Simulation summary

Crystal, Symmetry, System, Functional, Result
MgCdSeS, P3m1, (11-20) surface, r2SCAN+rVV10, valence band maximum below the vacuum level 6.12 eV
AgInSeS, I2_12_12_1, temperature: 300, "Boltzmann equation in PET-OMat, on a structure that the potential relaxed and DFT didn't", "off-diagonal share of the lattice thermal conductivity at 300 K in an MLIP-based BTE calculation 9.32 %; fractional four-phonon scattering rate Γ4/Γ_tot of heat-carrying phonons at 300 K from the Boltzmann transport equation (BTE) using an ML interatomic potential 35.4 %; MFP below which phonons contribute 50% of κ_lat at 300 K (ML potential, BTE) 47.2 nm; a-axis lattice thermal conductivity at 300 K (BTE, machine-learned potential) 0.92 W/mK; MLIP-based phonon thermal conductivity in the b direction at 300 K from Boltzmann transport theory 1.12 W/mK; κL,c(300 K) from MLIP + phonon BTE 1.02 W/mK"